Simulation summary

| crystal | symmetry | system | theory | remark | result |
|---|---|---|---|---|---|
| decomposition of surface-bound OCHC(C)CHO to surface-bound CHC(C)CHO and oxygen adatom on Ir(100) | - | - | rev-vdW-DF2 | - | d$_{TS}$(C-O), breaking bond 2.02 angstrom; rigid-slab imaginary frequency at the first-order saddle point, given as a positive number 366 cm⁻¹; transition-state net Bader charge of the adsorbate -1.14 e; ZPE(TS) − ZPE(reactant state) -0.14 eV |
| C-type scandia | - | defect pair of oxygen-site nitrogen and oxygen-site nitrogen, charge +3, C1 symmetry, local vibrational mode: the only one, mainly a stretch of N-N | HSE06 at r²SCAN's lattice | its lab check passed, but had no case like this | mode frequency (harmonic) 2002 cm⁻¹ |
| Al(100) slab, initially bare, with I surface coverage of 9.4 atoms per square nanometre | - | 1.27 nm² supercell | r²SCAN+rVV10 | a rebuilt layer, which a real surface needn't reach; this method missed its lab check on level shifts | work function (WF) 5.09 eV; Δφ vs. the unmodified surface 0.67 eV |
| the gas-phase dissociative ionization e⁻ + SiMe3(hfac) → SiMe2(hfac)⁺ + CH3 + 2 e⁻ | - | hfac: hexafluoroacetylacetonato | B2GP-PLYP-D3(BJ)//ωB97X-D3(BJ) | not checked against measurements | thermochemical threshold at 0 K 8.53 eV |
| dititanium nitride (Ti$_2$N) | P4$_2$/mnm, #136 | titanium-site sodium, chemical potentials bounded by the elemental phases or spontaneous vacancy formation, competing compounds not considered | DFT-r2SCAN | not checked against measurements | defect formation energy of dissolved Na, Ti-rich chemical potentials, bulk Na reference 3.72 eV; defect formation energy of dissolved Na, N-rich chemical potentials, bulk Na reference 1.52 eV |
| interstitial H in amorphous In-Nb oxide (In:Nb = 5:1) | - | charge -1, with H bonded to In at 1.79 Å, Nb at 2.13 Å, and 2.51 Å from the nearest O | DFT-r2SCAN | a learned potential made the glass; this method's wavenumbers just missed their lab check | frequency of the highest harmonic H mode 1587 cm⁻¹; Bader charge of H -0.47 e |
| amorphous mixed oxide of indium, gallium and zinc in the atomic proportions 10:1:1 | - | O atom (of a hydroxyl; neighbours In at 2.14 Å (which has 5 O), In at 2.20 Å (6 O); H at 0.977 Å; 0.98 Å from the defect) at interstitial H (charge +1; as a hydroxyl; nearest metals In at 2.6 Å, Ga at 2.7 Å, In at 2.7 Å, In at 3.3 Å and In at 3.4 Å) | LAK on r²SCAN geometries | such values missed their lab check; a learned potential made the glass; includes a lasting rearrangement of the glass | ¹⁷O NMR quadrupolar coupling parameter C_Q 6.97 MHz; EFG asymmetry parameter η 0.71 |
| amorphous Ga-Zn-O with Ga:Zn = 5:1 | - | O atom (bonded to 2 Ga and 1 Zn; 2.65 Å from the defect) at interstitial H (charge -1; as a hydroxyl; nearest metals Zn at 2.5 Å, Ga at 2.5 Å, Zn at 2.6 Å, Ga at 2.8 Å and Ga at 3.0 Å) | DFT-r2SCAN | not checked against measurements; a learned potential made the glass; metals trap two of the electrons; without the cell's charged background, about 0.2 eV higher per unit of positive charge; with the core hole its sign may differ | O 1s binding energy shift in the initial-state approximation, relative to the O mean in the pristine film 0.19 eV; initial-state contribution to the O 1s binding energy shift, referenced to the same atom with no defect present -0.19 eV |
| h-BN | P63/mmc | Al on B's site next to B on N's site, at the measured lattice, charge -1, spin 1/2, about Cs symmetry, nucleus: B with 3 B at 1.62 to 1.82 Å and 1 Al at 1.91 Å, part of the defect and with the most spin | r²SCAN on HSE06 geometries | - | ¹¹B quadrupolar coupling constant C$_Q$ 2.59 MHz; spin density integrated over the atom's Voronoi cell 0.516 electrons |
| F-terminated m-HfO$_2$(-111) (18.3 F nm⁻²) | - | surface Hf atom (bonded to 3 O, 4 F and H; 2.2 Å below the adsorbate-free surface's top heavy atom) beside intact adsorbed SiHMe3, at a coverage of 0.76/nm² | HSE06 ΔSCF on r²SCAN+rVV10 geometries | its lab check passed, but had no case like this; the surface is metastable, as it has a lower form; its calibration, in a metal, may not carry over; a bond of the surface opens; less sure for a transition metal in a compound | BE(Hf 4f7/2) relative to E$_{vac}$ of the surface prior to adsorption (single-line experimental calibration) 24.76 eV |
| zinc-blende silicon carbide | - | silicon-site zinc, 3C polytype, charge +1, spin 3/2, about Td symmetry, nucleus: Si with 4 C at 1.88 to 1.89 Å, 3.46 Å from the atom with the most spin, mean of 12 alike | DFT-HSE06 | the isotropic part lacks core polarization | isotropic hyperfine constant a(²⁹Si) 1.59 MHz; ²⁹Si anisotropic hyperfine parameter b (with A∥ = a + 2b) -0.10 MHz |
| oxygen vacancy with an added chlorine atom near the interface of Al$_2$SiO$_5$ deposited on GaN(0001) | - | depth 0.8 Å in a-Al$_2$SiO$_5$ from interface 1 with the Ga face (0001) of GaN | DFT-HSE06 | one site in one model; a lower structure may be missing; not checked against measurements | energy of reaction for passivation, with the atomic chemical potential fixed by Cl$_2$ molecules and E$_F$ at the centre of the GaN band gap (negative if energy is released) -1.32 eV; passivation ΔE (exothermic negative) for reaction with HCl giving off 1/2 H$_2$, Fermi level at gap center of GaN -0.34 eV |
| SiHI$_2$* on Si-terminated C54-TiSi$_2$(111) with 4.4 preadsorbed CH$_3$CH(CH$_3$)O* per nm² | - | supercell area of 1.36 nm² | rev-vdW-DF2 | the surface itself rearranges; the layer rearranges into a higher form than its reference, and a lower one may exist; the layer has a lower arrangement that the search missed; the search may have missed a lower arrangement of the layer | net adsorbate charge (Bader partitioning of the electron density) -0.53 e; work function change upon adsorption, ΔΦ 0.62 eV; top harmonic vibrational frequency of the adsorbed species 2058 cm⁻¹ |
| germanium (Ge) | - | defect pair of substitutional gallium and a monovacancy, at the measured lattice, charge 0, spin 1/2, about Cs symmetry, nucleus: Ge with 4 Ge at 2.45 to 2.48 Å, 5.91 Å from the atom with the most spin, mean of 2 alike | DD-PBE0 on HSE06 geometries | sensitive to the k-mesh; rough, as it's sensitive to the k-mesh; the isotropic part lacks core polarization | ⁷³Ge isotropic HF parameter a -15.6 MHz; b(⁷³Ge) (hyperfine tensor with A∥ = a + 2b) -1.21 MHz |
| amorphous In-Ga-Zn oxide (In:Ga:Zn = 3:2:1) | - | Zn atom (bonded to 5 O; 3.13 Å from the defect) at interstitial H (charge -1; as H on metal; nearest metals In at 1.8 Å, Zn at 2.1 Å, Ga at 2.7 Å, Zn at 3.1 Å and Ga at 3.5 Å) | LAK on r²SCAN geometries | such values missed their lab check; a learned potential made the glass; usually not the lowest form at this charge | ⁶⁷Zn quadrupole coupling C_Q (eQV_zz/h) 16.5 MHz |
| Al1 Mo3 | Pm-3n, #223 | B trapped at a vacancy of Mo, 11 Mo and 1 Al around B, with one Al hop giving V_Al + Al_Mo | DFT-r2SCAN | - | minimum B-Mo distance 2.64 angstrom; minimum B-Al distance 2.76 angstrom; B–vacancy distance (vacancy on the nearest ideal Al site) 0.07 angstrom |
| Mo/o-Hf$_{0.5}$Zr$_{0.5}$O$_2$/Mo stack in short circuit ((001)-oriented Pca2_1 film, (110)-oriented metal) | - | abrupt-interface single-domain slab with 8 cation planes, ordered cation arrangement, -1% equibiaxial strain, film lattice imposed in plane on bcc Mo, zero of polarization at cubic fluorite | PBEsol on r²SCAN+rVV10 geometries | the same calculation in r2SCAN+rVV10 missed its lab check; includes any change in the interface's bonding | Δφ$_{Bn}$ on switching P from pointing toward the electrode to pointing away from it -0.17 eV |
| bare GaN(10-10) surface | - | Cl atom (bonded to Al, and to Ga of the surface; one of 2 alike) of intact adsorbed AlCl3, at a coverage of 1.01/nm² | PBEsol ΔSCF on r²SCAN+rVV10 geometries | its lab check passed, but had no case like this; at best metastable, as a reacted form is lower | BE(Cl 2p3/2) relative to E$_{vac}$ of the surface prior to adsorption (single-line experimental calibration) 204.05 eV |
| ditantalum nitride (Ta$_2$N) | P-31m, #162 | dissolved Mg, chemical potentials bounded by the elemental phases or spontaneous vacancy formation, competing compounds not considered | RPBE on r²SCAN geometries | not checked against measurements | Ta-rich equilibrium activation enthalpy of interstitial diffusion, with its most stable site as the zero of energy 8.04 eV; N-rich equilibrium activation enthalpy of interstitial diffusion, with its most stable site as the zero of energy 9.22 eV |
| fluorinated w-ZnO(10-10), 11.9 F nm⁻² | - | surface Zn atom (bonded to F and 2 O, and to Cl of the adsorbate; 1.0 Å below the adsorbate-free surface's top heavy atom) beside reacted SiCl4 (split into Cl3Si (on O) and Cl (on Zn)), at a coverage of 0.75/nm² | HSE06 ΔSCF on r²SCAN+rVV10 geometries | its lab check passed, but had no case like this; the surface is metastable, as it has a lower form; its calibration, in a metal, may not carry over; other products may be lower | BE(Zn 2p3/2) relative to E$_{vac}$ of the surface prior to adsorption (single-line experimental calibration) 1028.84 eV |
| amorphous SiO2 with 4.1 F per nm² | - | etch step (*O)SiF3 + NF3(g) → *ONF2 + SiF4(g) (NF3 breaking the last Si-O back bond; once the site has reacted with 1 HF), at the Si that starts bonded to F at 1.56, F at 1.57, F at 1.57 and O at 1.61 Å, whose 1.61 Å bond breaks, 1.45 nm² cell | transition-state theory on RPBE//r²SCAN+rVV10 | r2SCAN+rVV10 missed its lab check on barriers; a lower path may exist; one patch of a glass that a learned potential made; one site of one small amorphous model; the surface is metastable, as it has a lower form | log10 of the reaction rate per free site in s⁻¹ from the gas phase at 1 Torr and 25 °C -39.8; log10 of the reaction rate per free site in s⁻¹ from the gas phase at 1 Torr and 250 °C -22.1; log10 of the reaction rate per free site in s⁻¹ from the gas phase at 1 Torr and 600 °C -12.4 |
| P63mc AlN containing 3.0×10²¹ cm⁻³ of C_Al substitutional defects (6.25% of Al sites) | - | periodic neutral dopants, r2SCAN lattice of the undoped material, dopant site symmetry m, SOC not included | DFT-r2SCAN | not checked against measurements; one dopant per cell can't show mixed charge states | number of itinerant carriers in the host bands per dopant 0.00 |
| Si(100)-(2×1), with one H on each dimer atom | - | band of the Hf-N stretch of N bonded to two C and Hf (mixed with the rock of CH3 bonded to C; 3 modes per cell) at the reacting site after the step Si-H* + Hf(NEtMe)4 → Si-Hf(NEtMe)3* + HNEtMe, 1.2 nm² cell | DFT-PBEsol | the product may have lower forms | bond length averaged over the stretching bonds 2.006 angstrom |
| amorphous mixed oxide of indium, gallium and zinc in the atomic proportions 2:1:2 | - | In atom (with a share of the trapped electrons; neighbours O at 2.08, 2.13, 2.13 and 2.32 Å; H at 2.36 Å; nearest metal Ga at 2.78 Å; 2.23 Å from the defect) at an O vacancy with one H 2.2 Å away (charge -1; as H on metal; the missing O was bonded to 3 In and 1 Ga; the metals nearest to the vacant site are Ga at 1.6 Å, In at 2.2 Å, In at 2.5 Å, In at 2.5 Å and Ga at 3.4 Å) | DFT-r2SCAN | a learned potential made the glass; it may ionize in a larger cell; metals trap two of the electrons, and in HSE06 such forms are almost never as stable as charge +1 | defect-induced increase in the s-electron population of the atom's sphere 0.04 |
| cubic Y2O3 | Ia-3 | Al on Y's site next to N on O's site, charge -1, on the Y site with 6 O at 2.25 to 2.33 Å, atom: N with 1 Al at 1.91 Å and 3 Y at 2.32 to 2.38 Å, part of the defect | PBEsol ΔSCF on r²SCAN geometries | such values missed their lab check | N 1s XPS chemical shift vs. N on the O site (q = -1) 0.29 eV |
| Si monovacancy near the interface between Si$_2$N$_2$O and Si(001) | - | 0.9 Å into the Si from interface 2, at a site bonded to 1 N + 1 O + 2 Si | DFT-HSE06 | one site in one model; the carrier is trapped on other atoms nearby; a broken-symmetry spin state; this method missed its lab check | effective Hubbard correlation energy U of the defect at charge 0 0.66 eV |
| SiHF$_2$* ⟶ SiHF* + F* on the Si-terminated ZrSi$_2$(021) surface (c < a < b) | - | - | optB88-vdW//rev-vdW-DF2 | the same calculation in rev-vdW-DF2 missed its lab check | forward activation barrier from the adsorbed reactant 1.00 eV |
| polar orthorhombic (Pca21) HfO2 with Gd on 6.25% of the cation sites and compensating vacancies on 1.56% of the O sites | - | (001) film at 0% biaxial strain, one quasi-random Hf30Gd2O63 cell, uniform polarization reversal through the tetragonal structure | r²SCAN+rVV10 | this method missed its lab check; real films switch at far lower fields | ideal coercive field from the steepest point of the switching energy profile, forward 14.8 MV/cm; ideal coercive field from the steepest point of the switching energy profile, backward 12.4 MV/cm |
| B20 ruthenium monosilicide | - | palladium interstitial defect, dopant-favourable growth limit, μ_Pd − μ_Pd(elemental) = -0.37 eV | r²SCAN with HSE06 band edges | an unsure finite-size correction; a lower state may be missing; not checked against measurements | formation energy in the 0 charge state with the Fermi level at the valence band maximum 5.43 eV; formation energy in the -1 charge state with the Fermi level at the valence band maximum 5.92 eV; formation energy with the Fermi level at midgap 5.43 eV |
| the gas-phase protolysis WO(CH3O)2Cl2 + CH3OH → WO(CH3O)3Cl + HCl | - | - | ωB97M-V//ωB97X-D3(BJ) | this method missed its lab check on activation energies; the saddle lies below the separated products | singlet TS enthalpy relative to isolated reactants (T = 298 K) -11.3 kJ/mol |
| amorphous mixed oxide of indium, gallium and zinc in the atomic proportions 1:1:4 | - | In atom (bonded to 5 O; 3.97 Å from the defect) at an O vacancy (charge 0; the missing O was bonded to 1 In, 1 Ga and 2 Zn; nearest metals Ga at 1.6 Å, Zn at 1.7 Å, In at 2.1 Å, Zn at 2.6 Å and Ga at 3.3 Å) | HSE06 on r²SCAN geometries | such values missed their lab check, which had only other elements; a learned potential made the glass | quadrupole coupling constant C_Q of ¹¹⁵In 67 MHz |
| tungsten disilicide (WSi$_2$) | I4/mmm, #139 | W-rich by 0.2 at.% | r²SCAN + transition-state theory with r²SCAN vibrations | this method missed its lab check on diffusion in compounds; uses lower magnetic states in which it wasn't relaxed; may not be converged with the cell's size; a lower path may exist | Arrhenius activation energy of the basal-plane mass-transport diffusion coefficient of W (not the tracer coefficient) at 300 °C 1.24 eV; common logarithm of the basal-plane net-transport diffusivity (not the tracer value) of tungsten in cm²/s at 100 °C -21.7; common logarithm of the basal-plane net-transport diffusivity (not the tracer value) of tungsten in cm²/s at 300 °C -15.8; common logarithm of the basal-plane net-transport diffusivity (not the tracer value) of tungsten in cm²/s at 400 °C -14.2; pre-exponential factor of the net-transport (non-tracer) diffusion coefficient of W in the basal plane 1e-05 cm²/s; basal-plane activation volume ΔV* of the net-transport diffusion coefficient of W (not the tracer coefficient) 0.25 atomic volumes |